ordered CdMo0.5W0.5O4 in I-4, tetragonal was studied in AM05 (remark: doubtful: it includes the strain energy of another functional's geometry), where its heat of formation equals -1.8 eV/atom.
Within HSE, La2Rh4FeSb3 in P-4m2, tetragonal is found to have a calculated energy band gap of 0.0 eV.
Within GGA-PBEsol, PdAgCuO4 in Imma, orthorhombic is found to have a cell volume per atom of 12 Å³/atom.
Within HSE, TiCrN in P4/nmm, tetragonal is found to have a cell volume per atom of 10 Å³/atom.
Within SevenNet-l3i5 (machine-learned potential), PbZn5S4Te2 in R3, rhombohedral is found to have a C44 of 13.91 GPa, a Poisson's ratio from the Hill-averaged bulk and shear moduli of 0.354, a longitudinal sound velocity vl (polycrystalline) of 3.753 km s⁻¹, a transverse acoustic velocity vT in polycrystalline form of 1.786 km s⁻¹ and a Debye temperature from elastic constants of 203.3 K.
Within r²SCAN, Nb2Ti3V4 in P-3m1 (+2% biaxial strain in the (0001) plane) (remark: doubtful) is found to have a mean nearest-neighbour distance of 2.315 angstrom and a minimum first-shell distance around V of 2.092 angstrom.
Within GGA-PBEsol, Ag2TiSe3 in Cmc21 is found to have a heat of formation of -0.5 eV/atom.
Cr5Mo4Fe in P4/mmm, tetragonal was studied in SevenNet-l3i5 (machine-learned potential), where its shear modulus (VRH average) equals 60.79 GPa, its aggregate Young's modulus Y (VRH) equals 166.7 GPa, its C11 equals 282.4 GPa, its C12 equals 180.7 GPa, its C13 equals 180.4 GPa and its C33 equals 297.0 GPa.
ordered Mg0.25Cd0.5Zn0.25Te in Pmm2, orthorhombic was studied in AM05, where its harmonic average of the effective mass of holes over crystal directions equals 0.251 m₀.
tetragonal molybdenum monoboride (under uniaxial strain of +3% in the [001] direction, other dimensions fixed) was studied in LDA, where its density of states N(E) averaged over approximately EF ± 0.2 eV equals 0.360 states/eV per atom.
ordered Hf0.75Zr0.25S1.25Te0.75 in P3m1, trigonal ((0001) in-plane biaxial strain of +0.8%) was studied in MGGAC (remark: doubtful: so small a gap may close between the k-points), where its calculated energy band gap equals 0.1 eV.
C23H11F5O2S2 in P-1 was studied in rVV10, where its lowest optical phonon frequency at Γ (imaginary shown as negative) equals 35.04 cm^-1.
Sc8AsP3Te4 in R-3m, rhombohedral was studied in PET-OMAD-S (machine-learned potential), where its heat of formation equals -1.4 eV/atom.
MnZnF4 in P-1, triclinic was studied in r2SCAN50 (remark: not the ground state), where its calculated energy band gap equals 8.3 eV.
Within GGA-PBEsol, Ti4C3Sb in R-3m, rhombohedral is found to have a density of states N(E) averaged over approximately EF ± 0.2 eV of 0.675 states/eV per atom.
AlSr2NbO6 in P4/mmm, tetragonal was studied in MACE-MPA-0 (machine-learned potential), where its shear modulus (VRH average) equals 97.29 GPa, its aggregate Young's modulus Y (VRH) equals 242.2 GPa, its Poisson's ratio from the Hill-averaged bulk and shear moduli equals 0.245, its longitudinal sound velocity vl (polycrystalline) equals 7.452 km s⁻¹, its transverse acoustic velocity vT in polycrystalline form equals 4.332 km s⁻¹ and its Debye temperature from elastic constants equals 616.1 K.
Within r²SCAN, La2Pt3ZnSn4 in P-4m2, tetragonal ((001) in-plane biaxial strain of -1.5%) is found to have a length of lattice vector a of 4.508 angstrom, a lattice constant c of 11.14 angstrom, a ρ of 10.29 g/cm3, a mean nearest-neighbour distance of 2.810 angstrom, a minimum first-shell distance around Sn of 2.624 angstrom and a first-shell Sn bond distance (max.) of 2.700 angstrom.
Ca2ZnNSb in P2_1/m, monoclinic ((100) in-plane biaxial strain of -0.5%) was studied in SCAN0, where its calculated energy band gap equals 1.7 eV.
Pb2GeO4 (lead orthogermanate) in I4/mmm, tetragonal was studied in BEEF-vdW, where its calculated energy band gap equals 1.4 eV.
MgSiN2 (magnesium silicon nitride) in Cm, monoclinic was studied in HSE, where its calculated energy band gap equals 3.8 eV. Experimentally, MgSiN2 (Pna21) has a band gap of 5.6 eV (X-ray emission and absorption).
1T-WS2 in P-3m1 was studied in LDA (remark: doubtful: it includes the strain energy of another functional's geometry), where its E − E_2H equals 302.5 meV atom⁻¹.
TiWAl6 in C2/m, monoclinic was studied in EAM (force field) (remark: doubtful: it relaxed to a cell whose proportions differ from the given one's by over 8%), where its lowest optical phonon frequency at Γ (imaginary shown as negative) equals 76.14 cm^-1.
Within rev-vdW-DF2, rocksalt stannous selenide in Fm-3m, cubic (orthorhombic Pmmn starting cell) is found to have a shear modulus (VRH average) of 30.45 GPa, an aggregate Young's modulus Y (VRH) of 76.19 GPa, a ΔE relative to Cmcm of -6.54 meV atom⁻¹, a Poisson's ratio from the Hill-averaged bulk and shear moduli of 0.251, a longitudinal sound velocity vl (polycrystalline) of 3.910 km s⁻¹ and a transverse acoustic velocity vT in polycrystalline form of 2.254 km s⁻¹. Experimentally, SnSe (Pnma) has a shear modulus of 9.7 GPa (ultrasonic pulse echo), a Poisson's ratio of 0.37 (ultrasonic pulse echo) and a transverse speed of sound of 1.25 km/s (ultrasonic pulse echo). Experimentally, SnSe (α, Pnma) has a Young's modulus of 39 GPa and a longitudinal speed of sound of 2717 m/s.
BaBi2 in C2/m, monoclinic was studied in GGA-PBEsol, where its cell volume per atom equals 38 Å³/atom.